First-principles data

Ca4In2N [I41/amd] by r²SCAN -> resistivity–mean free path product along the worst axis 125 ×10⁻¹⁶ Ω m²
Co5B2P [I4/mcm] by r²SCAN -> resistivity–mean free path product along the worst axis 22.3 ×10⁻¹⁶ Ω m², current spin polarization 83 %
Ba2Pd6ZnBi [C2/m] by r²SCAN -> resistivity–mean free path product along the worst axis 52.4 ×10⁻¹⁶ Ω m²
ScZr2Rh3 [P4/mmm] by r²SCAN -> resistivity–mean free path product along the worst axis 8.76 ×10⁻¹⁶ Ω m²
LaY2Ag [P4/mmm] by r²SCAN -> resistivity–mean free path product along the worst axis 21.8 ×10⁻¹⁶ Ω m²
Ac2Ga2S [R-3m] by r2SCAN+rVV10 -> resistivity–mean free path product along the worst axis 35.7 ×10⁻¹⁶ Ω m²
NiPd3Si4 [P21/m] by r²SCAN -> resistivity–mean free path product along the worst axis 19.3 ×10⁻¹⁶ Ω m²
Sc2Fe3Co [R-3m] by r²SCAN -> resistivity–mean free path product along the worst axis 20.3 ×10⁻¹⁶ Ω m², current spin polarization 48 %
Ti2V11 [R-3m] by r²SCAN -> resistivity–mean free path product along the worst axis 25.2 ×10⁻¹⁶ Ω m², current spin polarization -29 %
Hf2TiNi4Si4 [Immm] by r²SCAN -> resistivity–mean free path product along the worst axis 80.9 ×10⁻¹⁶ Ω m²
V2Rh3Cu [Cmmm] by r²SCAN -> resistivity–mean free path product along the worst axis 21.4 ×10⁻¹⁶ Ω m²
Ba2SrBiO6 [P21/c] by r²SCAN -> resistivity–mean free path product along the worst axis 153 ×10⁻¹⁶ Ω m², current spin polarization -100 %
HfPdPtZn [I-4m2] by r²SCAN -> resistivity–mean free path product along the worst axis 120 ×10⁻¹⁶ Ω m²
Ti2MoCo [P4/mmm] by r²SCAN -> resistivity–mean free path product along the worst axis 10.7 ×10⁻¹⁶ Ω m², current spin polarization -4 %
AgAl3 [R-3m] by r²SCAN -> resistivity–mean free path product along the worst axis 8.08 ×10⁻¹⁶ Ω m²
Tb2RuB6 [Pbam] by r²SCAN -> resistivity–mean free path product along the worst axis 113 ×10⁻¹⁶ Ω m²